Calculated properties

hexagonal Zr<sub>3</sub>CuAl<sub>3</sub>Ge<sub>2</sub> (P-62m) / PET-MAD-S 1.6 (machine-learned potential) / C44 85.16 GPa / ν<sub>VRH</sub> 0.302 / aggregate compressional wave velocity V<sub>P</sub> 5.755 km s⁻¹ / transverse sound velocity v<sub>t</sub> of the polycrystalline aggregate 3.067 km s⁻¹ / elastic Debye temperature θ<sub>D</sub> 396.0 K
hexagonal La<sub>2</sub>Ni<sub>2</sub>AsP (P-6m2) / MACE-MPA-0 (machine-learned potential) / C44 41.03 GPa / ν<sub>VRH</sub> 0.299 / aggregate compressional wave velocity V<sub>P</sub> 4.730 km s⁻¹ / transverse sound velocity v<sub>t</sub> of the polycrystalline aggregate 2.532 km s⁻¹ / elastic Debye temperature θ<sub>D</sub> 310.1 K
rhombohedral SrSbH (R3m) / PET-OMat-S (machine-learned potential) / C44 21.07 GPa / ν<sub>VRH</sub> 0.278 / aggregate compressional wave velocity V<sub>P</sub> 3.260 km s⁻¹ / transverse sound velocity v<sub>t</sub> of the polycrystalline aggregate 1.808 km s⁻¹ / elastic Debye temperature θ<sub>D</sub> 200.4 K
tetragonal Ta<sub>4</sub>BN (I-4m2) / SevenNet-l3i5 (machine-learned potential) / C44 61.41 GPa / ν<sub>VRH</sub> 0.350 / aggregate compressional wave velocity V<sub>P</sub> 4.695 km s⁻¹ / transverse sound velocity v<sub>t</sub> of the polycrystalline aggregate 2.258 km s⁻¹ / elastic Debye temperature θ<sub>D</sub> 312.5 K
tetragonal Y<sub>2</sub>PdRh (P4/mmm) / PET-OMAD-S (machine-learned potential) / C44 34.35 GPa / ν<sub>VRH</sub> 0.358 / aggregate compressional wave velocity V<sub>P</sub> 4.207 km s⁻¹ / transverse sound velocity v<sub>t</sub> of the polycrystalline aggregate 1.980 km s⁻¹ / elastic Debye temperature θ<sub>D</sub> 244.2 K
hexagonal RbAlPH (P6<sub>3</sub>mc) / PET-OMat-S (machine-learned potential) / C44 20.76 GPa / ν<sub>VRH</sub> 0.229 / aggregate compressional wave velocity V<sub>P</sub> 4.948 km s⁻¹ / transverse sound velocity v<sub>t</sub> of the polycrystalline aggregate 2.934 km s⁻¹ / elastic Debye temperature θ<sub>D</sub> 344.5 K
Lu2AgSn (Fm-3m) / PBEsol / C44 44.00 GPa / intraband plasma frequency ω<sub>p</sub> (isotropic average) 3.665 eV / direction-averaged ρλ 14.03 10⁻¹⁶ Ω m² / ν<sub>VRH</sub> 0.376
tetragonal HfPtPdZn (I-4m2) / PET-OMat-S (machine-learned potential) / C44 73.74 GPa / ν<sub>VRH</sub> 0.385
tetragonal TiCu<sub>2</sub>Ga (P4/mmm) / SevenNet-l3i5 (machine-learned potential) / C44 49.66 GPa / ν<sub>VRH</sub> 0.356 / aggregate compressional wave velocity V<sub>P</sub> 4.979 km s⁻¹ / transverse sound velocity v<sub>t</sub> of the polycrystalline aggregate 2.355 km s⁻¹ / elastic Debye temperature θ<sub>D</sub> 328.2 K
cubic BaSrCuAg (F-43m) / HISS / C44 11.94 GPa / ν<sub>VRH</sub> 0.271 / aggregate compressional wave velocity V<sub>P</sub> 2.811 km s⁻¹ / transverse sound velocity v<sub>t</sub> of the polycrystalline aggregate 1.576 km s⁻¹ / elastic Debye temperature θ<sub>D</sub> 164.5 K
rhombohedral Ga<sub>4</sub>Al<sub>3</sub>Sb<sub>4</sub>As<sub>3</sub> (R3m) / MACE-MPA-0 (machine-learned potential) / C44 23.24 GPa / ν<sub>VRH</sub> 0.294 / H<sub>V</sub> (empirical estimate) 3.976 GPa / aggregate compressional wave velocity V<sub>P</sub> 4.378 km s⁻¹ / transverse sound velocity v<sub>t</sub> of the polycrystalline aggregate 2.364 km s⁻¹ / elastic Debye temperature θ<sub>D</sub> 261.9 K
Pb2CdSe2Te (P3m1) / LDA / C44 30.46 GPa / ν<sub>VRH</sub> 0.318 / aggregate compressional wave velocity V<sub>P</sub> 3.331 km s⁻¹ / transverse sound velocity v<sub>t</sub> of the polycrystalline aggregate 1.722 km s⁻¹ / elastic Debye temperature θ<sub>D</sub> 191.7 K